First-principles data

[LDA (on a learned potential's structures, which DFT didn't relax again where its forces were small, with any size correction from that potential's own relaxations)] Zn2B3O6 in I-43m, ion: Cu, by: interstitial, directions: 1: diffusion barrier for interstitial Cu = 2.16 eV